First-principles data

HBr-mediated In–P bond scission in the InP model cluster In(OH)2(H2O)-PH2 in water, 3 further explicit waters, etchant at 1 mol/L, its parts already together, a path on which the metal first binds the new group by r2SCAN-D4/SMD//B3LYP-D4 (remark: this method missed its lab check; includes the metal's uptake of water; the metal may hold too few waters) → G_rel of the 1st intermediate (intact bond, new metal-bound group other than H2O, T = 25 °C, referenced to separated reactants) -72.7 kJ mol⁻¹, Gibbs free energy change from the isolated reactants to the second transition state (involving 3 H transfers) at 25 °C 4.1 kJ mol⁻¹, relative Gibbs energy ΔG of INT2 (bond uncleaved, incoming non-water group bound to the metal, 25 °C, separated reactants as zero) -35.5 kJ mol⁻¹
reaction of the HF2⁻ anion with Ga(OH)2(H2O)–AsH2 (model compound for GaAs) that cleaves the Ga–As linkage in water, 3 further explicit waters, etchant at 1 mol/L, a path on which the metal first binds the new group by ωB97M-V/SMD//B3LYP-D4 (remark: this method missed its lab check; includes the metal's uptake of water; the metal may hold too few waters) → G_rel of the 1st intermediate (intact bond, new metal-bound group other than H2O, T = 25 °C, referenced to separated reactants) -20.1 kJ mol⁻¹, relative Gibbs energy ΔG of INT2 (bond uncleaved, incoming non-water group bound to the metal, 25 °C, separated reactants as zero) 12.6 kJ mol⁻¹
aqueous reaction of H3PO4 with the In-silicate model cluster [In(OH)3-OSi(OH)3]⁻ to break the In-O bond, 3 further explicit waters, etchant at 1 mol/L, a path on which the metal first binds the new group by ωB97M-V/SMD//B3LYP-D4 (remark: this method missed its lab check; a structure keeps a stray imaginary mode; includes the metal's uptake of water; the metal may hold too few waters; forms with a further bridge, which can be much lower, were left out) → G_rel of the 1st intermediate (intact bond, new metal-bound group other than H2O, T = 25 °C, referenced to separated reactants) -73.7 kJ mol⁻¹
SiF3-OB(OH)2 + H3PO4 reaction in water (Si–O cleavage, borosilicate glass cluster model), 3 further explicit waters, etchant at 1 mol/L, associative path by ωB97M-V/SMD//B3LYP-D4 (remark: this method missed its lab check) → G(first intermediate, adduct) − G(separated reactants) at 25 °C -0.1 kJ mol⁻¹
the aqueous cleavage of the Si-Si bond of SiF3-Si(SiH3)(GeH3)2 (a cluster model of SiGe) by OH⁻, 3 further explicit waters, etchant at 1 mol/L, associative path by ωB97M-V/SMD//B3LYP-D4 (remark: this method missed its lab check) → G(first intermediate, adduct) − G(separated reactants) at 25 °C -72.4 kJ mol⁻¹, free energy of the second transition state (Si–Si bond breaking) with respect to the isolated reactants at 25 °C -30.2 kJ mol⁻¹, ΔG of the second intermediate vs. separated reactants (bond broken, new group bound to the center, 25 °C) -40.5 kJ mol⁻¹, INT3 free energy at 25 °C referenced to infinitely separated reactants (after bond scission, with a new group on the reaction center) -26.7 kJ mol⁻¹, Gibbs free energy of the fourth transition state (H transfer) relative to the separated reactants at 25 °C -23.1 kJ mol⁻¹, Gibbs energy ΔG of the post-reactive complex relative to the reactants at infinite separation (25 °C) -164.9 kJ mol⁻¹
the aqueous cleavage of the Si-O bond of Si(OSiH3)2(CH3)-OSiH3 (a cluster model of a low-k organosilicate) by water (helped by F⁻), 3 further explicit waters, etchant at 1 mol/L, associative path by LC-ωPBE-D3(BJ)/SMD//B3LYP-D4 (remark: this method missed its lab check) → G(first intermediate, adduct) − G(separated reactants) at 25 °C 66.8 kJ mol⁻¹, Gibbs free energy change from the isolated reactants to the second transition state (involving 2 H transfers) at 25 °C 93.7 kJ mol⁻¹, relative Gibbs energy of the adduct INT2 (25 °C, separated reactants as zero) 82.7 kJ mol⁻¹, ΔG(isolated reactants → TS3) at 25 °C with Si-O bond breaking and H transfer in TS3 84.0 kJ mol⁻¹
the aqueous cleavage of the P-O bond of PO(OH)2-OPO(OH)2 (a cluster model of phosphosilicate glass) by HF with H3O⁺, 3 further explicit waters, etchant at 1 mol/L, its parts already together, associative path by ωB97M-V/SMD//B3LYP-D4 (remark: this method missed its lab check) → G(first intermediate, adduct) − G(separated reactants) at 25 °C 32.4 kJ mol⁻¹
H3PO4-mediated Ge–O bond scission in the GeO2 model cluster GeCl(OH)2-OGeH3 in water, 3 further explicit waters, etchant at 1 mol/L, associative path by ωB97M-V/C-PCM//B3LYP-D4 (remark: this method missed its lab check) → G(first intermediate, adduct) − G(separated reactants) at 25 °C -6.1 kJ mol⁻¹
wet-etch step in which F⁻(aq) cleaves the Si-Si bond of SiF3-Si(SiH3)2GeH3 (cluster model of SiGe), 3 further explicit waters, etchant at 1 mol/L, associative path by LC-ωPBE-D3(BJ)/SMD//B3LYP-D4 (remark: this method missed its lab check) → G(first intermediate, adduct) − G(separated reactants) at 25 °C -18.5 kJ mol⁻¹, free energy of the second transition state (formation of the Si–O bond) relative to the isolated reactants at 25 °C 6.7 kJ mol⁻¹, relative Gibbs energy of the adduct INT2 (25 °C, separated reactants as zero) -6.0 kJ mol⁻¹, INT3 free energy at 25 °C referenced to infinitely separated reactants (after bond scission, with a new group on the reaction center) 26.3 kJ mol⁻¹, Gibbs energy ΔG of the post-reactive complex relative to the reactants at infinite separation (25 °C) -103.1 kJ mol⁻¹
splitting of the Zn(OH)(H2O)2-OZn(OH)(H2O)2 cluster at its Zn-O linkage by HF2⁻ in aqueous medium (model for IGZO, ITO and other In, Ga, Zn or Sn oxides), 3 further explicit waters, etchant at 1 mol/L, a path on which the metal first binds the new group by ωB97M-V/SMD//B3LYP-D4 (remark: this method missed its lab check; includes the metal's uptake of water; the metal may hold too few waters; forms with a further bridge, which can be much lower, were left out) → G_rel of the 1st intermediate (intact bond, new metal-bound group other than H2O, T = 25 °C, referenced to separated reactants) -35.3 kJ mol⁻¹, free energy of the second transition state (formation of the Zn–F bond) relative to the isolated reactants at 25 °C -14.8 kJ mol⁻¹, relative Gibbs energy ΔG of INT2 (bond uncleaved, incoming non-water group bound to the metal, 25 °C, separated reactants as zero) -36.1 kJ mol⁻¹, Gibbs energy of the third transition state relative to the separated reactants (Zn-O forms and Zn-O breaks, 25 °C) 4.2 kJ/mol